Computed values

Q: What does TPSS give for a neutral Se vacancy (site 4 of 4) in Hf3TaS4Se4 [Cm] (supercell of 24 atoms)?
A: The electronic density of states near the Fermi level (within about 0.4 eV) is 0.453 states/eV per atom.

Q: What does DFT (r2SCAN) give for Ti2PtCuAl2 [P-6m2]?
A: The electronic density of states near the Fermi level (within about 0.4 eV) is 0.773 states/eV per atom.

Q: What does HISS give for a neutral Rh vacancy (site 2 of 3) in Sr2Rh4BiSb3 [C222] (supercell of 30 atoms)?
A: The electronic density of states near the Fermi level (within about 0.4 eV) is 0.476 states/eV per atom.

Q: What does r2SCAN+D3(BJ) give for As incorporated on the Se sublattice (next to 3 Nb) in NbMo3S4Se4 [P-6m2] (substitution level 1/16)?
A: The electronic density of states near the Fermi level (within about 0.4 eV) is 0.220 states/eV per atom.

Q: What does hybrid DFT (HSE06) give for a neutral Ta vacancy in TaNi7As2 [I4/mmm] (supercell of 50 atoms)?
A: The electronic density of states near the Fermi level (within about 0.4 eV) is 0.321 states/eV per atom.

Task: estimate the DFT (PBEsol) result for NiAs-type VS.
Answer: electronic density of states near the Fermi level (within about 0.4 eV) 0.758 states/eV per atom

Task: estimate the hybrid DFT (HSE06) result for Hf incorporated on the Zr sublattice (next to 5 Rh and 3 Ru) in Zr3RuRh2 [P-3m1] (substitution level 1/18).
Answer: electronic density of states near the Fermi level (within about 0.4 eV) 0.697 states/eV per atom

Task: estimate the vdW-DF-C09 result for Au incorporated on the Ag sublattice (site 1 of 3) in Ag5Cu4 [R3] (x_Au = 5%).
Answer: electronic density of states near the Fermi level (within about 0.4 eV) 0.280 states/eV per atom